According to PBEsol+D3(BJ), orthorhombic CaZnHgF6 (calcium zinc mercury fluoride) [Imm2] (remark: doubtful: it includes the strain energy of another functional's geometry) has a formation energy per atom of -2.50 eV atom⁻¹.

According to MEAM (force field), tetragonal MnFe2Co3 intermetallic [P4/mmm] has an elastic tensor component C44 of 133.2 GPa, a Hill-averaged Poisson ratio of 0.350, a vL (polycrystal) of 5.931 km s⁻¹, a S-wave velocity of the polycrystalline material of 2.849 km s⁻¹ and a Debye characteristic temperature from elastic data of 421.8 K.